DFT results

compound	case	functional	effective coordination number of Bi	average length of bonds to Bi [Å]	effective coordination number of Zr	average length of bonds to Zr [Å]	effective coordination number of O	average length of bonds to O [Å]
bismuth-doped ZrO2 in the polar Pca2_1 phase, Bi on 6.25% of cation sites with compensating V_O on 1.56% of O sites	σ = 0, single SQS configuration, Zr30Bi2O63	r²SCAN+rVV10	6.1	2.306	6.6	2.145	3.3	2.149